## CrAlZnS4 (#74)
HSE06 results
calculated band gap: 2.3 eV

## ordered Hf0.5Zr0.5SnN2Cl2, 2D slab
HSE06 results
calculated band gap: 2.6 eV

## Cd4TeSe3 (P-43m)
PBE results
calculated band gap: 0.4 eV

## TlLi2NaTe3 (#123)
PBEsol results
calculated band gap: 0.0 eV